Q: What does PBEsol give for a sheet of CrNbS4?
A: The net magnetic moment is 0.16 μB per atom.